## CsAgTe in P213
r2SCAN+rVV10 results
density: 5.53 g/cm³
cohesive energy: 2.89 eV/atom

## Sn2Sb12P7 in P-3
PBEsol results
density: 6.24 g/cm³
states at Fermi level: 0.48 per eV per atom

## CuNiSrSi in No. 160
r2SCAN results
density: 5.23 g/cm³
energy above competing phases: 5 meV/atom
cohesive energy: 4.16 eV/atom
states at Fermi level: 0.41 per eV per atom

## CsGaAs in P-6m2
r2SCAN results
density: 4.65 g/cm³
energy above competing phases: 231 meV/atom
cohesive energy: 2.46 eV/atom
states at Fermi level: 0.50 per eV per atom

## Ti2PbO5 in No. 59
r2SCAN results
density: 5.78 g/cm³
energy above competing phases: 39 meV/atom
cohesive energy: 6.10 eV/atom

## Rb2S2 (dirubidium disulfide) in No. 189
r2SCAN+rVV10 results
density: 2.88 g/cm³
energy above competing phases: -33 meV/atom
cohesive energy: 3.06 eV/atom
measured: Rb2S2 (phase not stated): density = 2.79 g/cm³

## K2TiS3 in Imm2
r2SCAN+rVV10 results
density: 2.47 g/cm³
energy above competing phases: 74 meV/atom
cohesive energy: 4.19 eV/atom

## GeICl in No. 156
r2SCAN+rVV10 results
density: 4.32 g/cm³
energy above competing phases: 55 meV/atom
cohesive energy: 2.86 eV/atom

## Ba3Ti3O6(BO3)2 in P-62m
r2SCAN results
density: 4.99 g/cm³
energy above competing phases: 14 meV/atom
cohesive energy: 6.55 eV/atom

## TiSc2GeC2 in No. 194
r2SCAN results
density: 4.56 g/cm³
energy above competing phases: 51 meV/atom
cohesive energy: 6.10 eV/atom
states at Fermi level: 0.22 per eV per atom

## Ga2ZnPt3 in No. 191
r2SCAN results
density: 12.52 g/cm³
energy above competing phases: 95 meV/atom
cohesive energy: 4.62 eV/atom
states at Fermi level: 0.30 per eV per atom

## LiFeAlSi in F-43m
r2SCAN results
density: 4.10 g/cm³
energy above competing phases: 146 meV/atom
cohesive energy: 3.76 eV/atom
states at Fermi level: 0.57 per eV per atom